First-principles data

Crystal	Symmetry	Case	Functional	Remark	Result
HNMe2 adsorbed on α-cristobalite SiO2(101) with 4.9 single silanols per nm²	-	adsorbed as the whole molecule, 0.61 per square nanometre	rev-vdW-DF2//r2SCAN+rVV10	the same calculation in r2SCAN+rVV10 missed its lab check	adsorption energy E_ads (negative = exothermic) -0.86 eV
amorphous-phase InGaZnO4	-	O atom (bonded to 2 In, 1 Ga and 1 Zn; 3.38 Å from the defect) at an O vacancy holding one H (charge +1; as H on metal; the missing O was bonded to 1 In, 1 Ga and 2 Zn; nearest metals Zn at 2.1 Å, Ga at 2.1 Å, In at 2.1 Å, Zn at 2.3 Å and Zn at 3.3 Å)	r2SCAN meta-GGA	not checked against measurements; a learned potential made the glass; without the cell's charged background, about 0.2 eV higher per unit of positive charge; with the core hole its sign may differ	initial-state O 1s core-level shift (CLS) from the mean O binding energy in the defect-free film 0.25 eV; O 1s BE shift (initial state only, same atom, defective minus pristine) -0.01 eV
perovskite SrTiO3	-	(110) film at -2% biaxial strain, space group Imm2, pseudocubic axes a ≤ b, single domain at 0 K and fixed strain	r2SCAN+rVV10 with PBEsol's Born charges and ε∞	this method missed its lab check; a very soft mode makes the permittivity uncertain normal to the film; functionals disagree over twofold along one direction; functionals disagree on whether it's polar; the cell is polar, so this may be a frozen ferroelectric's response; omits the quantum motion that keeps real SrTiO3 non-polar	static relative permittivity ε_r (lowest principal value) 116; second-largest principal static dielectric constant 458; static dielectric constant ε_s (largest principal component) 1150
Rh(CH3NC(CH3)NCH2)/RhAl(110) (Al/Rh termination)	-	-	RPBE//rev-vdW-DF2	the same calculation in rev-vdW-DF2 missed its lab check	E_f (vs. Rh(s), CH4(g), NH3(g), H2(g)) 6.40 eV
gas-phase dissociative electron attachment e⁻ + InH2(OSiMe3) → InH(OSiMe3) + H⁻	-	-	CCSD(T)//ωB97X-D3(BJ)	not checked against measurements	thermochemical reaction threshold ΔE(0 K) 2.22 eV
CH3NCH* → CH2NCH* + H* on the Si-terminated NiSi2(111) surface	-	-	harmonic transition-state theory on optB88-vdW//rev-vdW-DF2	the same calculation in rev-vdW-DF2 missed its lab check on barriers; the surface itself rearranges	log₁₀(k_−1/s⁻¹), reverse step, per site with θ = 1 for each reacting adsorbate, T = 300 °C 6.2
fluorosilicate glass (SiOF) with 7% F (modelled as Si36F8O68)	-	reaction Si-O + H2O → Si-OH + H-O of one molecule with one Si-O bond, at one 1.63 Å bond picked as typical, with the attacked Si bonded to 4 O, and the leaving O to 2 Si at an angle of 130° to the bond, before the molecule comes	r2SCAN+rVV10	the glass is a bond-switching model	net atomic charge on the attacked Si (Bader) 3.27 e; Bader charge on the leaving O atom -1.63 e
Nb	Im-3m	jump of one solute Ge atom into a neighboring Nb vacancy, 2.86 Å jump with fractional vector 0.5, 0.5, 0.5	r2SCAN + a wind-force scattering model	this method missed its lab check; its sign is often wrong in transition metals	wind effective charge–resistivity product K for current along the hop direction (negative if the atom is pushed with the electrons) 71 μΩ cm
the gas-phase reaction Al(NMe2)2(OH) → Al(NMe2)(OH) + NMe2	-	-	ωB97M(2)//PBE0-D3(BJ)	not checked against measurements	BDE_298 380.5 kJ/mol
perovskite SrTiO3 with 4 Ba for Sr in 8 formula units	-	one quasi-random cell, (001) film clamped to the lattice of LaNiO3, space group P42mc	r2SCAN+rVV10	not checked against measurements; functionals give different forms of the perovskite cell; for one orientation of the dopants	normalised weight w_O at the valence band edge 0.99; fraction of Ti character at the bottom of the conduction band 0.96
Si(100)-(2×1), with one F on each dimer atom	-	Co atom (in C7H5CoO2; bonded to 7 C) of reacted CoCp(CO)2 (inserted into a surface Si-Si bond), coverage 0.85 per nm²	r2SCAN ΔSCF on r2SCAN+rVV10 geometries	its lab check passed, but had no case like this; its calibration, in a metal, may not carry over; other products may be lower; less sure for a transition metal in a compound	Co 2p3/2 binding energy (referenced to the vacuum level of the adsorbate-free surface, calibrated to one measured line) 785.94 eV
AlBr adsorbed on the Al/Sc-terminated Al3Sc(111) surface	-	-	detailed balance with unit sticking on optB88-vdW//rev-vdW-DF2	the same calculation in rev-vdW-DF2 missed its lab check on binding energies	log10 of the thermal desorption rate constant k_des in s⁻¹ at 200 °C -4.4; log10 of the thermal desorption rate constant k_des in s⁻¹ at 300 °C -0.9; log10 of the thermal desorption rate constant k_des in s⁻¹ at 400 °C 1.6